PBEsol run on KRbZrClI3Br2 in No. 1 finished: theoretical band gap = 1.9 eV
mBEEF run on SrMgPdGe2 in No. 119, +4.5% shear strain between [100] and [001] finished: density of states within about 0.2 eV of the Fermi level = 0.330 states/eV per atom, energy relative to the unstrained cell = 5.516 meV/atom, shear stress = 2.322 GPa
SevenNet-0 (machine-learned potential) run on Pb3SnS4 in No. 166, +2.4% biaxial strain in the (0001) plane finished: energy relative to the unstrained cell = 5.690 meV/atom, mean in-plane stress, positive in tension = 1.433 GPa
PBEsol run on K3AuS2 in No. 167 finished: mean electronic relative permittivity = 3.595, long-wavelength refractive index (mean over directions) = 1.896, birefringence (extraordinary less ordinary index) = 0.349
r2SCAN+D3(BJ)-ATM run on Sr2SnO2Se2 in No. 12 (remark: doubtful) finished: mean electron mass = 0.29 m_e
r2SCAN run on NbPd2 in No. 69 finished: lattice constant a = 4.760 Å, lattice constant b = 4.761 Å, lattice constant c = 8.421 Å, density = 10.64 g/cm³, mean distance to the nearest neighbour = 2.749 Å, mean distance from Nb to its 10 nearest neighbours = 2.766 Å
PBEsol+DMFT run on ZrRu2Ge in No. 225 finished: largest lasting moment of a d shell in the paramagnet = 0.000 μB, largest instantaneous moment of a d shell = 1.443 μB
r2SCAN run on dimolybdenum trioxide in No. 167, +1% uniaxial strain along [11-20] finished: lowest optical phonon at the zone centre (negative if imaginary) = 236.2 cm⁻¹